Computed values

Q: What does HISS give for SrCaLa<sub>2</sub>Pt<sub>8</sub> (C2/m)?
A: The N(E) within ~0.4 eV of E<sub>F</sub> is 0.503 states/eV per atom and the mixing energy relative to CaLaPt<sub>4</sub> and SrLaPt<sub>4</sub> in the Immm structure is 2.793 meV/atom.

Q: What does rVV10 give for Ta6Te3S (Amm2) (-3% uniaxial strain along [010])?
A: The volume is 22.2 Å³ per atom.